Relaxed structures from a DFT study of Al on Hf's site near the interface of amorphous HfO2 on amorphous Al2O3

They can include metastable forms and reference structures, such as a clean host or a free molecule. Learned potentials proposed many of the starting structures, and made any amorphous part.

A periodic cell (Al53Hf39O158, charge +1), relaxed in r2SCAN:
250
Lattice="11 0 0 0 11 0 0 0 23.3476" pbc="T T T"
Hf 10.921 6.594 0.258
Hf 4.908 2.338 0.451
O 6.716 7.172 0.612
O 3.728 5.695 0.679
O 1.728 0.947 0.756
Hf 1.241 9.899 0.764
Hf 8.243 1.735 0.855
O 10.187 2.47 0.879
Hf 7.756 8.846 1.155
Hf 4.473 10.159 1.153
O 9.437 7.747 1.28
O 8.339 10.86 1.411
O 1.075 7.931 1.522
O 4.255 8.004 1.491
O 7.499 4.994 1.57
O 4.27 1.119 1.932
Hf 5.421 5.865 1.93
O 5.115 3.791 1.991
O 10.306 5.324 2.012
Al 10.82 3.643 2.192
O 6.117 9.775 2.171
O 2.725 10.035 2.247
O 0 10.22 2.234
O 6.978 1.732 2.524
O 1.441 3.114 2.495
Hf 2.343 1.405 2.788
Hf 10.448 8.47 2.986
Hf 2.867 7.915 3.065
Hf 8.559 5.253 3.245
O 8.374 9.097 3.217
O 4.066 6.3 3.438
O 9.56 3.384 3.462
O 1.602 6.26 3.508
O 6.737 6.501 3.5
Hf 7.375 10.949 3.529
Hf 5.502 2.757 3.747
O 9.419 6.957 4.125
O 0.986 7.462 4.099
O 3.689 1.999 4.201
O 9.066 0.615 4.435
O 7.225 4.003 4.359
O 1.404 0.9 4.456
O 4.705 4.294 4.737
O 3.434 8.771 4.69
Hf 7.545 7.927 4.787
Hf 2.864 5.208 4.895
O 10.757 9.193 4.895
O 6.605 1.54 5.084
Hf 8.556 2.551 5.081
O 6.62 9.83 5.09
Hf 10.872 0.107 5.434
O 1.96 3.539 5.494
Hf 5.863 5.601 5.763
O 7.82 6.108 5.876
O 5.794 7.613 5.862
O 10.093 5.026 6.024
Hf 10.573 7.191 6.011
O 4.269 0.296 6.064
Hf 2.719 1.643 6.139
O 1.39 6.04 6.138
Hf 4.697 9.315 6.091
O 10.375 2.107 6.184
O 8.749 8.503 6.273
O 3.862 5.945 6.505
O 1.482 0.02 6.806
O 8.141 3.168 6.939
O 4.416 2.843 7.028
Hf 0.657 4.114 6.988
Hf 5.702 1.249 7.253
O 0.948 8.251 7.273
O 9.939 10.65 7.343
O 7.763 0.821 7.506
Hf 8.518 5.094 7.521
Hf 7.945 9.829 7.478
O 6.334 5.022 7.616
O 1.68 2.437 7.799
Hf 2.494 6.978 7.781
O 3.704 8.703 7.813
O 5.894 10.13 7.753
O 9.782 6.801 7.862
Hf 9.466 1.782 8.085
O 10.125 3.801 8.408
O 1.555 5.252 8.417
Hf 0.664 9.968 8.354
O 3.902 0.798 8.645
Hf 4.922 4.039 8.707
O 6.05 2.344 8.967
O 0.032 0.829 9.349
O 4.13 5.915 9.324
O 8.387 9.189 9.261
Hf 4.307 9.926 9.434
O 8.417 5.472 9.548
Hf 2.228 1.671 9.628
O 3.212 3.511 9.717
O 2.152 10.35 9.729
Hf 9.493 7.316 9.824
O 2.135 7.294 9.872
O 10.994 8.727 9.893
O 8.907 2.172 9.982
O 5.812 8.445 9.999
Hf 2.159 5.217 10.329
O 5.861 10.923 10.446
O 0.817 3.709 10.537
Hf 9.615 4.034 10.528
O 5.62 3.974 10.798
Hf 5.603 1.86 10.898
Hf 4.604 7.112 10.89
O 10.606 6.018 10.965
Hf 7.296 9.58 11.014
O 3.716 1.462 11.238
O 3.637 8.908 11.196
Hf 10.215 0.835 11.3
Hf 1.524 8.885 11.349
O 8.432 7.859 11.45
O 1.3 1.412 11.595
O 8.272 0.254 11.728
O 8.264 4.389 12.029
O 3.225 5.967 11.981
O 6.202 6.471 12.001
O 10.193 2.692 12.127
Al 6.537 4.722 12.057
O 10.996 10.097 12.093
Al 0.906 3.144 12.232
Al 2.754 1.171 12.739
O 6.494 2.041 12.684
Al 10.773 6.252 12.741
O 1.123 7.444 12.801
Al 7.542 7.315 12.94
O 6.876 9.072 12.946
O 0.719 4.772 13.049
O 2.136 10.421 13.223
Al 8.135 1.283 13.32
O 2.274 2.878 13.361
O 9.096 6.299 13.5
O 4.271 0.586 13.619
Al 2.745 6.585 13.612
O 9.842 0.705 13.651
O 6.575 4.543 13.832
Al 0.348 10.637 13.874
Al 8.369 4.502 13.957
O 3.544 8.17 13.963
Al 5.646 1.486 14.164
O 8.628 2.765 14.284
Al 3.592 9.986 14.274
O 4.379 5.825 14.432
O 7.032 0.413 14.502
Al 6.829 9.643 14.637
Al 1.549 4.078 14.68
O 6.755 7.303 14.69
O 0.877 1.172 14.877
Al 10.231 2.094 14.889
Al 4.887 7.489 14.988
Al 5.37 4.555 15.111
O 1.96 5.834 15.062
O 10.821 9.6 15.2
O 10.83 3.807 15.277
O 5.174 9.445 15.28
O 5.253 2.72 15.361
O 8.215 9.151 15.62
O 8.394 5.198 15.726
O 3.097 10.812 15.795
Al 8.173 7.283 15.877
O 2.397 3.174 15.991
Al 2.18 1.337 16.057
O 9.947 7.066 16.158
O 9.665 1.176 16.296
Al 9.319 10.381 16.347
Al 10.222 5.184 16.365
Al 0.044 8.415 16.496
O 4.209 7.289 16.636
O 5.835 4.913 16.823
Al 2.322 6.277 16.805
Al 4.303 10.264 17.05
Al 5.549 2.285 17.116
O 1.609 7.931 17.191
O 7.27 2.807 17.329
Al 7.593 4.639 17.256
O 0.7 5.546 17.281
O 5.403 0.597 17.419
O 7.274 7.133 17.438
Al 8.553 1.632 17.546
O 10.364 9.679 17.624
O 8.042 10.954 17.621
O 2.465 1.538 17.774
Al 2.607 3.372 17.797
O 9.515 4.361 17.826
Al 5.518 7.528 17.788
O 3.156 5.162 17.926
O 5.442 9.243 18.037
O 4.447 3.12 18.171
O 2.921 10.098 18.267
Al 4.857 4.844 18.465
Al 6.77 10.284 18.623
Al 2.029 8.7 18.73
O 1.107 3.564 18.86
Al 0.155 5.106 18.923
O 7.516 5.07 19.021
O 9.217 2.03 19.118
O 5.252 6.496 19.168
Al 7.905 6.948 19.198
Al 10.656 10.371 19.231
Al 2.692 0.577 19.296
O 9.636 6.881 19.268
Al 8.786 3.839 19.467
O 7.555 8.839 19.464
O 0.841 0.617 19.573
O 0.587 8.98 19.747
O 1.036 6.334 19.961
O 2.994 8.056 20.034
O 6.731 0.443 20.087
Al 0.909 2.318 20.068
O 2.669 2.138 20.322
O 5.151 4.346 20.342
O 10.192 4.436 20.359
Al 10.788 7.526 20.365
O 9.381 10.697 20.38
Al 8.311 1.262 20.512
O 3.762 10.797 20.594
O 7.874 3.029 20.799
Al 2.538 6.522 20.865
Al 5.618 6.059 20.951
O 7.203 6.926 20.986
Al 3.731 3.288 21.065
O 2.812 4.82 21.206
Al 7.139 8.674 21.151
Al 3.912 9.07 21.178
Al 5.342 0.334 21.277
O 5.132 2.182 21.507
O 5.616 9.436 21.462
Al 6.404 3.467 21.552
O 0.171 2.485 21.718
O 4.346 7.095 21.747
Al 10.439 4.135 22.056
O 10.527 7.793 22.075
Al 9.383 10.422 22.104
O 8.57 0.995 22.322
O 6.285 5.042 22.373
O 8.146 9.245 22.511
O 1.952 6.759 22.623
O 9.289 5.31 22.787
O 10.934 10.796 22.8
O 3.161 9.216 22.916
O 3.346 3.218 22.96
Al 2.528 4.826 22.995
O 5.278 0.349 23.111
Al 0.342 1.52 23.185
O 0.741 4.657 23.177
O 6.814 2.752 23.28
Al 7.638 5.717 23.282
Al 3.514 7.357 23.32

A periodic cell (Al53Hf39O158, charge -1), relaxed in r2SCAN:
250
Lattice="11 0 0 0 11 0 0 0 23.3476" pbc="T T T"
Al 1.339 2.106 0.022
O 2.881 3.112 0.021
Hf 10.952 6.623 0.145
O 9.529 3.066 0.316
Hf 4.726 2.349 0.456
O 3.81 5.65 0.573
O 6.788 7.222 0.632
O 2.253 0.723 0.692
Hf 8.193 1.786 0.754
Hf 1.233 9.947 0.86
Hf 7.882 8.886 1.203
Hf 4.447 10.156 1.167
O 9.572 7.79 1.281
O 1.242 7.9 1.399
O 4.338 7.962 1.471
O 8.437 10.872 1.48
O 7.504 5.027 1.57
O 0.675 2.37 1.65
Hf 5.426 5.898 1.907
O 5.117 3.805 1.957
O 4.398 1.237 2.084
O 10.432 5.458 2.093
O 6.149 9.83 2.15
O 2.869 9.974 2.363
Al 0.151 3.872 2.451
O 0.137 10.024 2.481
O 7.158 1.785 2.629
Hf 2.352 1.745 2.816
Hf 10.707 8.128 3.008
Hf 2.908 8.011 3.103
O 1.839 3.909 3.15
Hf 8.582 5.219 3.222
O 8.402 9.029 3.249
O 3.942 6.295 3.351
O 9.726 3.477 3.534
O 6.686 6.473 3.545
Hf 7.455 10.929 3.485
Hf 5.52 2.747 3.704
O 1.348 6.963 3.787
O 9.461 6.89 4.169
O 3.703 2.036 4.295
O 7.269 3.976 4.314
O 1.393 1.018 4.365
O 9.121 0.573 4.468
O 4.662 4.331 4.619
Hf 2.661 5.181 4.62
Hf 7.58 7.905 4.795
O 3.422 8.781 4.805
O 10.939 8.989 4.921
Hf 8.621 2.536 5.033
O 6.607 1.564 5.134
O 6.733 9.843 5.181
Hf 10.948 10.969 5.284
O 2.059 3.545 5.684
Hf 5.776 5.612 5.698
O 7.786 6.083 5.881
O 5.815 7.633 5.869
O 4.314 0.305 6.092
O 10.079 4.983 6.056
O 1.36 5.987 6.109
Hf 10.585 7.132 6.059
Hf 4.733 9.32 6.124
Hf 2.746 1.65 6.177
O 10.418 2.082 6.166
O 8.807 8.46 6.272
O 3.83 5.957 6.407
O 1.504 10.962 6.717
O 8.158 3.124 6.9
O 4.426 2.821 7.044
Hf 0.66 4.1 7.009
Hf 5.785 1.269 7.176
O 0.983 8.179 7.309
O 9.983 10.598 7.251
Hf 7.958 9.82 7.41
O 7.823 0.8 7.527
Hf 8.473 5.051 7.487
O 6.294 4.971 7.556
Hf 2.568 6.912 7.705
O 3.726 8.69 7.837
O 5.912 10.169 7.794
O 1.618 2.371 7.859
O 9.762 6.76 7.875
Hf 9.536 1.746 8.034
Hf 0.678 9.929 8.287
O 10.114 3.779 8.42
O 1.535 5.284 8.433
O 3.859 0.804 8.675
Hf 4.933 4.005 8.684
O 6.061 2.314 8.968
O 8.369 9.177 9.229
O 10.998 0.747 9.345
O 4.129 5.887 9.286
Hf 4.291 9.944 9.427
O 8.377 5.447 9.533
Hf 2.219 1.643 9.639
O 3.203 3.495 9.71
O 2.129 10.324 9.717
Hf 9.463 7.307 9.807
O 2.244 7.286 9.942
O 0.002 8.679 9.862
O 8.926 2.147 9.96
O 5.785 8.437 10.004
Hf 2.181 5.191 10.318
Hf 9.586 4.021 10.499
O 5.822 10.913 10.492
O 0.792 3.733 10.553
O 5.611 3.964 10.794
Hf 5.588 1.858 10.901
Hf 4.516 7.137 10.856
O 10.555 6.022 10.972
Hf 7.275 9.569 10.979
O 3.627 8.955 11.232
Hf 10.176 0.83 11.271
O 3.701 1.476 11.273
Hf 1.509 8.881 11.319
O 8.392 7.847 11.439
O 1.263 1.414 11.598
O 8.235 0.26 11.723
O 8.238 4.4 12.024
Al 6.514 4.752 12.034
O 3.22 5.926 12.013
O 6.14 6.488 11.993
O 10.15 2.679 12.121
O 10.956 10.082 12.08
Al 0.854 3.146 12.23
Al 2.718 1.186 12.746
O 6.449 2.046 12.71
Al 10.739 6.256 12.735
O 1.108 7.432 12.803
Al 7.491 7.323 12.927
O 6.861 9.082 12.941
O 0.642 4.76 13.078
O 2.102 10.433 13.206
Al 8.096 1.291 13.308
O 2.224 2.889 13.362
O 9.06 6.313 13.518
Al 2.72 6.591 13.618
O 4.212 0.628 13.682
O 9.795 0.695 13.665
O 6.563 4.587 13.821
Al 8.351 4.513 13.94
Al 0.309 10.634 13.852
O 3.506 8.178 13.989
Al 5.608 1.51 14.214
O 8.598 2.776 14.28
Al 3.542 9.992 14.264
O 7.008 0.433 14.512
O 4.346 5.86 14.479
Al 6.814 9.665 14.624
Al 1.5 4.067 14.669
O 6.731 7.304 14.698
O 0.836 1.173 14.872
Al 10.188 2.084 14.894
Al 4.871 7.527 15.007
Al 5.369 4.604 15.098
O 1.915 5.822 15.065
O 10.8 9.603 15.197
O 10.8 3.786 15.307
O 5.155 9.478 15.262
O 5.203 2.809 15.355
O 8.202 9.15 15.598
O 8.379 5.186 15.753
O 2.997 10.747 15.786
Al 8.173 7.276 15.863
Al 2.152 1.31 16.043
O 2.364 3.171 15.985
O 9.948 7.052 16.174
O 9.611 1.183 16.307
Al 9.287 10.387 16.339
Al 10.195 5.146 16.404
Al 0.02 8.428 16.498
O 4.294 7.365 16.674
Al 2.207 6.236 16.806
O 5.829 4.866 16.85
Al 4.303 10.29 16.999
Al 5.459 2.405 17.131
O 5.226 0.738 17.208
O 1.593 7.908 17.163
Al 7.615 4.599 17.292
O 0.661 5.483 17.337
O 7.21 2.802 17.356
O 7.318 7.165 17.457
Al 8.488 1.619 17.563
O 10.323 9.686 17.623
O 7.98 10.942 17.601
O 2.423 1.539 17.754
Al 2.495 3.377 17.782
Al 5.589 7.637 17.808
O 9.504 4.279 17.855
O 3.151 5.173 17.871
O 5.509 9.357 18.036
O 2.938 10.087 18.234
O 4.362 3.164 18.375
Al 4.867 4.973 18.416
Al 2.082 8.674 18.695
Al 6.881 10.215 18.731
O 1.103 3.553 18.936
Al 0.09 5.067 19.023
O 7.574 5.086 19.028
O 9.143 1.988 19.134
O 5.275 6.58 19.154
Al 7.988 6.914 19.217
Al 10.665 10.362 19.246
Al 2.658 0.546 19.274
O 9.734 6.739 19.272
Al 8.772 3.786 19.545
O 7.66 8.805 19.505
O 0.827 0.624 19.581
O 0.617 8.945 19.654
O 1.112 6.253 19.966
O 3.032 8.022 20
O 6.678 0.461 20.055
Al 0.934 2.316 20.193
O 5.331 4.428 20.225
O 2.7 2.083 20.282
Al 10.887 7.489 20.333
Al 3.92 3.294 20.444
O 9.394 10.683 20.393
Al 8.271 1.222 20.542
O 10.185 4.258 20.498
O 3.755 10.757 20.564
O 7.8 2.984 20.824
Al 2.646 6.452 20.823
Al 5.693 6.083 20.948
O 7.264 6.926 20.972
O 3.012 4.701 21.178
Al 7.204 8.664 21.212
Al 3.951 9.032 21.181
Al 5.294 0.346 21.28
O 5.668 9.453 21.427
O 5.004 2.289 21.474
Al 6.383 3.478 21.634
O 4.405 7.097 21.71
O 0.434 2.448 21.888
O 10.607 7.829 21.986
Al 9.454 10.432 22.151
O 8.418 0.874 22.294
Al 10.287 3.962 22.328
O 6.325 5.078 22.379
O 2.034 6.683 22.525
O 8.222 9.213 22.533
O 9.317 5.529 22.75
Al 2.527 4.833 22.939
O 3.239 9.16 22.901
O 10.963 10.597 22.912
O 5.152 0.411 23.088
O 0.746 4.69 23.179
O 6.631 2.716 23.294
Al 7.679 5.777 23.301
Al 3.539 7.348 23.313

A periodic cell (Al53Hf39O158, charge +1), relaxed in HSE06:
250
Lattice="11 0 0 0 11 0 0 0 23.3476" pbc="T T T"
Al 1.429 2.276 0.12
Hf 10.943 6.544 0.266
Hf 4.782 2.323 0.445
O 2.112 0.699 0.58
O 9.793 2.937 0.598
O 3.853 5.636 0.585
O 6.792 7.176 0.619
Hf 1.268 9.858 0.584
Hf 8.187 1.759 0.772
Hf 7.838 8.858 1.103
Hf 4.484 10.124 1.095
O 9.539 7.798 1.272
O 8.416 10.888 1.413
O 1.156 7.921 1.49
O 4.285 7.959 1.462
O 7.498 4.998 1.613
O 1.101 2.585 1.928
Hf 5.461 5.838 1.918
O 4.36 1.089 1.977
O 5.104 3.76 1.982
O 6.174 9.775 2.02
Al 10.636 3.605 2.059
O 10.316 5.332 2.076
O 0.266 10.286 2.275
O 2.873 9.992 2.352
O 7.02 1.751 2.542
Hf 2.325 1.043 2.772
Hf 2.889 7.896 3.04
Hf 10.519 8.551 2.959
O 8.417 9.112 3.178
Hf 8.57 5.271 3.302
O 4.069 6.252 3.399
Hf 7.4 10.94 3.435
O 9.546 3.361 3.463
O 1.619 6.27 3.519
O 6.73 6.498 3.521
Hf 5.439 2.702 3.716
O 3.57 1.968 4.112
O 9.437 7.013 4.113
O 0.989 7.439 4.059
O 7.208 4.005 4.363
O 9.028 0.591 4.467
O 1.355 0.933 4.483
O 4.699 4.255 4.733
O 3.412 8.648 4.741
Hf 7.554 7.96 4.754
Hf 2.9 5.245 4.917
O 10.772 9.206 4.901
O 6.497 9.804 4.886
O 6.554 1.559 5.106
Hf 8.503 2.529 5.069
Hf 10.834 0.118 5.465
O 1.945 3.581 5.46
Hf 5.905 5.595 5.707
O 7.862 6.106 5.819
O 5.84 7.613 5.887
O 10.134 5.091 6.044
Hf 10.59 7.235 6.003
Hf 4.714 9.308 6.043
O 4.234 0.299 6.052
Hf 2.692 1.662 6.109
O 1.421 6.088 6.145
O 10.351 2.105 6.175
O 8.703 8.579 6.254
O 3.903 5.941 6.516
O 1.465 0.045 6.817
O 8.176 3.196 6.927
O 4.404 2.841 7.017
Hf 0.682 4.154 6.993
Hf 5.687 1.252 7.231
O 0.962 8.274 7.29
O 9.941 10.666 7.379
O 7.765 0.842 7.502
Hf 8.544 5.128 7.503
Hf 7.965 9.851 7.539
O 6.367 5.025 7.571
O 5.915 10.136 7.697
O 1.688 2.464 7.784
Hf 2.524 7.011 7.773
O 3.731 8.719 7.811
O 9.745 6.881 7.853
Hf 9.468 1.82 8.075
O 10.144 3.833 8.404
O 1.58 5.286 8.418
Hf 0.675 9.988 8.369
O 3.915 0.8 8.656
Hf 4.951 4.052 8.671
O 6.046 2.356 8.949
O 4.168 5.909 9.343
O 8.41 9.227 9.319
O 0.051 0.853 9.354
Hf 4.313 9.934 9.43
O 8.44 5.495 9.536
Hf 2.245 1.678 9.619
O 3.245 3.509 9.697
O 2.163 10.363 9.737
Hf 9.49 7.34 9.841
O 2.202 7.304 9.882
O 0.022 8.725 9.907
O 8.936 2.2 9.983
O 5.815 8.466 10.012
Hf 2.227 5.22 10.311
O 5.871 10.942 10.432
Hf 9.631 4.069 10.53
O 0.841 3.766 10.555
O 5.648 3.981 10.79
Hf 5.598 1.881 10.89
Hf 4.598 7.139 10.899
O 10.572 6.046 10.998
Hf 7.29 9.6 11.046
O 3.716 1.474 11.248
O 3.645 8.937 11.209
Hf 10.216 0.87 11.302
Hf 1.533 8.907 11.364
O 8.422 7.874 11.47
O 1.304 1.445 11.587
O 8.264 0.286 11.734
O 8.272 4.417 12.035
O 3.23 5.98 11.998
O 6.196 6.486 12.009
O 10.201 2.722 12.122
Al 6.548 4.74 12.052
O 10.998 10.124 12.095
Al 0.907 3.172 12.234
Al 2.745 1.192 12.742
O 6.461 2.053 12.7
Al 10.768 6.267 12.762
O 1.123 7.455 12.815
Al 7.533 7.324 12.957
O 6.873 9.083 12.971
O 0.697 4.784 13.083
O 2.129 10.44 13.218
Al 8.112 1.302 13.32
O 2.257 2.893 13.374
O 9.089 6.313 13.539
O 9.829 0.728 13.647
Al 2.74 6.6 13.628
O 4.242 0.624 13.659
O 6.582 4.571 13.833
Al 0.333 10.656 13.874
Al 8.374 4.519 13.96
O 3.534 8.186 13.985
Al 5.625 1.516 14.201
O 8.617 2.783 14.277
Al 3.576 10.003 14.28
O 7.019 0.438 14.511
O 4.371 5.855 14.457
Al 1.52 4.08 14.682
O 6.753 7.301 14.707
Al 6.824 9.671 14.652
O 0.851 1.183 14.883
Al 10.208 2.099 14.892
Al 4.888 7.52 15.006
Al 5.374 4.589 15.098
O 1.944 5.834 15.073
O 10.804 9.617 15.204
O 10.812 3.804 15.3
O 5.168 9.476 15.277
O 5.209 2.783 15.372
O 8.215 9.152 15.615
O 8.398 5.182 15.768
O 3.043 10.791 15.795
Al 8.184 7.28 15.875
O 2.373 3.179 15.997
Al 2.161 1.332 16.05
O 9.954 7.057 16.188
O 9.618 1.185 16.293
Al 9.306 10.391 16.343
Al 10.212 5.158 16.411
Al 0.025 8.434 16.498
O 4.286 7.328 16.663
O 5.824 4.853 16.849
Al 2.239 6.25 16.812
Al 4.283 10.311 17.043
Al 5.468 2.393 17.151
O 1.586 7.91 17.181
O 5.26 0.72 17.333
O 7.218 2.81 17.347
Al 7.61 4.606 17.29
O 0.687 5.481 17.334
Al 8.492 1.626 17.54
O 7.307 7.144 17.45
O 10.347 9.695 17.628
O 7.988 10.95 17.59
O 2.421 1.547 17.764
Al 2.494 3.386 17.791
Al 5.577 7.621 17.798
O 9.539 4.304 17.88
O 3.153 5.17 17.886
O 5.468 9.335 18.041
O 2.889 10.088 18.25
O 4.364 3.162 18.392
Al 4.865 4.966 18.409
Al 2.026 8.677 18.717
Al 6.839 10.245 18.68
O 1.121 3.549 18.958
Al 0.104 5.051 19.005
O 7.574 5.076 19.026
O 9.129 2.008 19.113
O 5.27 6.568 19.151
Al 7.975 6.909 19.198
Al 2.626 0.555 19.279
O 9.713 6.723 19.302
Al 10.65 10.363 19.254
Al 8.791 3.797 19.537
O 7.613 8.812 19.455
O 0.803 0.634 19.613
O 0.568 8.932 19.711
O 1.097 6.237 19.977
O 2.992 8.013 20.009
O 6.67 0.455 20.062
Al 0.934 2.327 20.23
O 5.337 4.42 20.232
O 2.696 2.077 20.306
O 9.33 10.7 20.341
Al 3.919 3.287 20.434
Al 10.863 7.445 20.372
Al 8.255 1.248 20.5
O 10.223 4.197 20.52
O 3.732 10.751 20.56
O 7.818 3.001 20.824
Al 2.626 6.439 20.821
Al 5.7 6.077 20.929
O 7.259 6.932 20.955
Al 7.161 8.669 21.141
Al 3.931 9.027 21.138
Al 5.275 0.344 21.242
O 3.017 4.705 21.17
O 5.63 9.438 21.423
O 5.016 2.287 21.477
Al 6.38 3.488 21.593
O 4.4 7.087 21.691
O 0.461 2.436 21.965
O 10.599 7.635 22.052
Al 9.388 10.454 22.077
O 8.509 0.971 22.281
Al 10.35 3.908 22.328
O 6.33 5.071 22.375
O 8.166 9.244 22.47
O 2.043 6.639 22.574
O 10.938 10.37 22.715
O 9.32 5.353 22.824
Al 2.583 4.831 22.929
O 3.197 9.136 22.88
O 5.181 0.392 23.046
O 6.683 2.728 23.273
O 2.995 3.12 23.307
O 0.801 4.592 23.272
Al 7.681 5.708 23.324
Al 3.58 7.306 23.281
